Calculated properties

orthorhombic BaMg2O3 (Immm), under an applied pressure of 4 GPa by DD-r²SCANH => theoretical lowest direct band-gap energy E_dir 6.460 eV
tetragonal RuAl2 (I4/mmm) by r²SCAN-L => enthalpy of formation -0.7 eV atom⁻¹
orthorhombic WCr5 (Cmmm) by DFT (PBEsol) (remark: doubtful: it relaxed to a cell whose proportions differ from the given one's by over 8%) => electronic density of states near the Fermi level (within about 0.4 eV) 0.743 states/eV per atom, near-EF spin polarization -2.05 %, highest spin magnetic moment among all atomic sites 0.354 μB
orthorhombic HfCoCuAl (Pmm2) by DFT (PBEsol) => theoretical density 9.633 g/cm^3, ⟨dNN⟩ 2.461 angstrom, lattice constant a 2.804 angstrom, b-axis length 3.753 angstrom, cell length c 5.373 angstrom, avg. NN distance at the Hf site (12 neighbors) 2.779 angstrom